Simulation summary

compound	case	theory	remark	result
Ir(100) slab, initially bare, with Cl surface coverage of 6.8 atoms per square nanometre	1.18 nm^2 surface supercell	r2SCAN+rVV10	-	mean Bader charge before the modification (surface Ir bonded to 1 Cl of the added atoms) -0.06 e; mean Bader charge after the modification (surface Ir bonded to 1 Cl of the added atoms) 0.14 e; mean length of the intact back bonds to Ir before the modification (surface Ir bonded to 1 Cl of the added atoms) 2.673 Å; mean length of the intact back bonds to Ir after the modification (surface Ir bonded to 1 Cl of the added atoms) 2.685 Å
hydroxylated MgO (111) facet (initially 13.1 bridging OH/nm²) at a surface uptake of 4.4 HCl/nm²	0.92 nm^2 surface supercell	r2SCAN+rVV10	a rebuilt layer, which a real surface needn't reach	mean Bader charge before the modification (lifted surface O bonded to 1 H of the added atoms) -1.43 e; mean Bader charge after the modification (lifted surface O bonded to 1 H of the added atoms) -1.22 e
AlN(10-10), with one NH2 on each top Al and one H on each top N, after adsorbing 8.6 HCl per nm²	0.93 nm² cell	r2SCAN+rVV10	a rebuilt layer, which a real surface needn't reach	mean Bader charge before the modification (lifted surface Al bonded to 3 Cl of the added atoms) 2.51 e; mean Bader charge after the modification (lifted surface Al bonded to 3 Cl of the added atoms) 2.52 e
initially bare Pd(111), after adsorbing 7.6 O per nm²	0.79 nm² cell	r2SCAN+rVV10	a rebuilt layer, which a real surface needn't reach; its electronic state is in doubt; r2SCAN+rVV10's magnetism here may be an artefact	mean Bader charge before the modification (surface Pd bonded to 1 O of the added atoms) -0.01 e; mean Bader charge after the modification (surface Pd bonded to 1 O of the added atoms) 0.25 e; mean length of the intact back bonds to Pd before the modification (surface Pd bonded to 1 O of the added atoms) 2.752 Å; mean length of the intact back bonds to Pd after the modification (surface Pd bonded to 1 O of the added atoms) 2.733 Å